Calculated properties

Task: estimate the LDA result for tetragonal TiIrNi₂Ge₂ (P4mm, no. 99).
Answer: calculated bandgap energy 0.00 eV

Task: estimate the MS-B86bl result for monoclinic strontium peroxide (C2/c, no. 15).
Answer: calculated minimum vertical band gap 3.990 eV

Q: What does r2SCAN give for NdScSb (I4/mmm)?
A: The DOS near EF (about ±0.2 eV) is 1.131 states/eV per atom, the electron spin polarization in an energy window around EF is 81.80 % and the largest atomic spin magnetic moment is 3.221 Bohr magnetons.

Task: estimate the v2-sregTM result for rhombohedral Sc₂Ir₃Sn₂ (R3m, no. 160).
Answer: calculated bandgap energy 0.00 eV

Q: What does PET-OMAD-S (machine-learned potential) give for monoclinic MgCd₂Hg₂S₅ (C2/m, no. 12)?
A: The B0 is 73 GPa.

Task: estimate the GAM result for N2O (Pnma).
Answer: electron band mass 1.79 m₀

Task: estimate the PET-MAD-S 1.6 (machine-learned potential) result for monoclinic Cd₄ZnSeTe₄ (Cm, no. 8).
Answer: average volume per atom 32.4 A^3/atom

Q: What does LDA+U give for rhombohedral Sr₃Bi₂O₈ (R3̄m, no. 166) (keeping the Sr₃V₂O₈ lattice)?
A: The calculated minimum vertical band gap is 1.442 eV.

Task: estimate the r2SCAN result for monoclinic Cu₃AuAg₂Zn₈ (Pm, no. 6).
Answer: β (conventional cell) 110.2 deg

Q: What does PBEsol give for tetragonal FePt₂ (I4₁/amd, no. 141) (remark: not the ground state)?
A: The E_form is -0.16 eV per atom.

Task: estimate the HSE06 result for WSi (P4/nmm).
Answer: calculated bandgap energy 0.00 eV

Q: What does PET-OMat-S (machine-learned potential) give for Sr2GaSiP (P21/m)?
A: The average volume per atom is 28.5 A^3/atom.

Q: What does PBEsol give for rhombohedral AgLaO₂ (R3̄m, no. 166)?
A: The average volume per atom is 18.9 A^3/atom.

Task: estimate the PBEsol result for cubic Cu₉Se₈ (Fm3̄m, no. 225).
Answer: E_form -0.11 eV per atom

Q: What does r2SCAN give for RbSbV2O6 (I-42m)?
A: The DOS near EF (about ±0.2 eV) is 0.354 states/eV per atom, the electron spin polarization in an energy window around EF is 100 % and the largest atomic spin magnetic moment is 1.101 Bohr magnetons.

Q: What does mBEEF give for rhombohedral manganese(III) sulfide (R3̄c, no. 167) (pressure: 6 GPa)?
A: The DOS near EF (about ±0.2 eV) is 0.420 states/eV per atom and the largest atomic spin magnetic moment is 2.446 Bohr magnetons.